* Ir4PtNi in Pm: r²SCAN net spin moment 0.4 μ_B/atom
* hexagonal Gd2O3 in P-3m1, +1.5% biaxial strain in the (10-10) plane: r²SCAN net spin moment 2.8 μ_B/atom
* Cu2RhCl6 in R-3: PBEsol net spin moment 0.1 μ_B/atom
* ZrCr2MnO8 in Cm: HSE06 net spin moment 0.6 μ_B/atom
* BaSrRu2O6 in Imm2, +1.5% uniaxial strain along [001], other dimensions held: HSE06 net spin moment 0.4 μ_B/atom
* PuSn3 in Pm-3m: HSE06 (remark: not the ground state) net spin moment 1.4 μ_B/atom
* VTi3S4Te4 in P3m1, on the lattice of VSn3S4Te4: rMS-RPBEl net spin moment 0.1 μ_B/atom
* FePd2Cu in I4/mmm, spins up-down-up-down: LDA net spin moment 0.0 μ_B/atom